Computed values

We ran Boltzmann equation in the hybrid HSE06 on calcium oxide (CaO) (temperature: 600) and found that its average lattice thermal conductivity at 600 K (HSE06) is 11.25 W/m·K, its lowest directional lattice thermal conductivity at 600 K from the Boltzmann transport equation with HSE06 is 11.25 W/m·K, its κL,max/κL,min at 600 K (HSE06, BTE) is 1.00, its mode-averaged relative phonon linewidth ⟨Γ/ω⟩ (HSE06 + BTE, 600 K) is 4.30 % and its relative coherence contribution to the lattice thermal conductivity at 600 K (BTE, HSE06) is 2.16 %.